Compound & Space group & Theory & ΔE$_{f}$ [eV atom⁻¹] \\
\hline
In$_{2}$MgSe$_{2}$S$_{2}$ & R$\bar{3}$m & r²SCAN+rVV10 & -0.99 \\